First-principles data

Crystal & Symmetry & System & Theory & Remark & Result \\
\hline
C & Fd-3m & Co on C's site, in the growth that favours it most, with chemical potentials relative to the elements of 0 eV for Co and 0.12 eV for C & r²SCAN with HSE06 band edges & not converged with the cell's size; not checked against measurements & formation energy with Fermi level at valence band top (charge +1) 4.74 eV; formation energy with Fermi level at valence band top (charge 0) 6.92 eV; formation energy with Fermi level at valence band top (charge -1) 10.46 eV; formation energy with Fermi level at valence band top (charge -2) 15.21 eV; formation energy with Fermi level in mid gap 6.92 eV \\
4H-SiC & P63mc & Cr on C's site, on the 2a site with 4 Si neighbours at a mean 1.89 Å, in the growth that favours it most, with chemical potentials relative to the elements of -0.15 eV for Cr and -0.27 eV for C & r²SCAN with HSE06 band edges & an unsure finite-size correction; not checked against measurements & formation energy with Fermi level at valence band top (charge +3) 3.63 eV \\
ZrO2 & Pca21 & Na on Zr's site, in the growth that favours it most, with chemical potentials relative to the elements of -2.29 eV for Na and -8.99 eV for Zr & r²SCAN with HSE06 band edges & not checked against measurements & formation energy with Fermi level at valence band top (charge 0) 4.82 eV; formation energy with Fermi level at valence band top (charge -1) 5.88 eV; formation energy with Fermi level at valence band top (charge -2) 7.42 eV; formation energy with Fermi level at valence band top (charge -3) 8.67 eV; formation energy with Fermi level in mid gap 0.42 eV \\
trigonal LiNbO$_3$ & - & interstitial Ti atom (Ti$_{\mathrm{i}}$), in the growth that favours it most, with chemical potentials relative to the elements of -2.89 eV for Ti & r²SCAN with HSE06 band edges & a lower state may be missing; the guest may have taken a host atom's site; not checked against measurements & formation energy with Fermi level at valence band top (charge +4) -14.06 eV; formation energy with Fermi level in mid gap -4.00 eV \\